Calculated properties

Formula & Symmetry & Method & Result \\
\hline
Co$_{2}$ZnGe & P4/mmm, No. 123 & PBEsol & volume 11.4 Å³ per atom \\
ordered Cd$_{0.75}$Hg$_{0.25}$S$_{0.75}$Se$_{0.25}$ & Cm, No. 8 & HSE06 & calculated band gap 1.41 eV \\